DFT results

crystal, space group, case, functional, result
SrNi2Si2, I4/mmm, "(101) surface, 7.5 Å film", HISS, electronic density of states near the Fermi level (within about 0.2 eV) 0.340 states/eV per atom
MnMo2V6, #12, "(001) surface, 6.3 Å film", r2SCAN, electronic density of states near the Fermi level (within about 0.2 eV) 1.065 states/eV per atom
FePTi, #189, "(10-10) surface, 20.4 Å film", PBEsol, electronic density of states near the Fermi level (within about 0.2 eV) 0.786 states/eV per atom; spin polarization near the Fermi level -4.06 %; largest on-site spin moment 2.019 μB
Cl6Cu2Mo, #146, -, r²SCAN+D3(BJ), electronic density of states near the Fermi level (within about 0.2 eV) 0.539 states/eV per atom; spin polarization near the Fermi level 99.99 %; largest on-site spin moment 1.796 μB
AlNi2Pt6, -, "(001)-oriented slab, about 8 Å thick (on the ordered crystal's own axes), with Rh for the outermost Pt", PBEsol, electronic density of states near the Fermi level (within about 0.2 eV) 1.690 states/eV per atom
Mo2S3Se3Ta, #8, "nanosheet, 2 layers", r²SCAN+rVV10, electronic density of states near the Fermi level (within about 0.2 eV) 0.339 states/eV per atom
C3Ti2Zr, #139, "(110) surface, 4.4 Å film", LDA, electronic density of states near the Fermi level (within about 0.2 eV) 0.226 states/eV per atom
Ir6Mg5Ti, -, "(001)-oriented slab, about 13 Å thick ({110} on the underlying cubic axes)", r2SCAN, electronic density of states near the Fermi level (within about 0.2 eV) 0.437 states/eV per atom
Nb3W4Mo, P4mm, "(110) surface, 11.2 Å film", r2SCAN, electronic density of states near the Fermi level (within about 0.2 eV) 0.703 states/eV per atom
ErSe2Tl, #166, -, EV93, electronic density of states near the Fermi level (within about 0.2 eV) 1.529 states/eV per atom; average Fermi velocity 0.390 10⁵ m/s; spin polarization near the Fermi level -93.22 %; largest on-site spin moment 2.716 μB
MgRhCoSi, F-43m, "(110) surface, 4.1 Å film", vdW-DF3-opt2, electronic density of states near the Fermi level (within about 0.2 eV) 0.895 states/eV per atom
AsPU, #129, "(100) surface, 9.5 Å film", r2SCAN, electronic density of states near the Fermi level (within about 0.2 eV) 0.603 states/eV per atom; spin polarization near the Fermi level 73.49 %; largest on-site spin moment 2.110 μB